Computed values

Calculations on Mg₅Bi (space group Pmmn, no. 59) with DFT-r2SCAN yield a unscreened plasma energy of free electrons of 5.41 eV, a least unscreened plasma energy over polarisations of 4.97 eV, a lowest plasmon of 11.75 eV, a plasmonic quality −ε1/ε2 at 633 nm of 1.1, a sunlight absorbed by an opaque piece of 20 % and a daylight through a 10 nm film of 19 %.

With DFT-r2SCAN, we obtain for ScRhIn (space group P6̄2m, no. 189) a unscreened plasma energy of free electrons of 3.33 eV, a least unscreened plasma energy over polarisations of 3.23 eV, a lowest plasmon of 12.44 eV, a sunlight absorbed by an opaque piece of 46 %, a daylight through a 10 nm film of 26 % and a width of hyperbolic range of 0.00 eV.

With r2SCAN+rVV10, we obtain for Y₄PTe₃ (space group Cmmm, no. 65) a unscreened plasma energy of free electrons of 3.02 eV, a least unscreened plasma energy over polarisations of 2.48 eV, a lowest plasmon of 16.18 eV, a sunlight absorbed by an opaque piece of 59 %, a daylight through a 10 nm film of 61 % and a width of hyperbolic range of 0.00 eV.

With DFT-r2SCAN, we obtain for VAgAl₂ (space group P4/mmm, no. 123) a unscreened plasma energy of free electrons of 3.33 eV, a least unscreened plasma energy over polarisations of 2.68 eV, a lowest plasmon of 16.51 eV, a sunlight absorbed by an opaque piece of 45 %, a daylight through a 10 nm film of 24 % and a width of hyperbolic range of 0.00 eV.